Calculated properties

r2SCAN gives Tl2Ag(CO3)2 (C2/m) an energy above hull of 26 meV/atom, a cohesive energy of 4.67 eV/atom, a density of 6.16 g/cm³ and a formation energy with spin-orbit coupling of -1.059 eV/atom.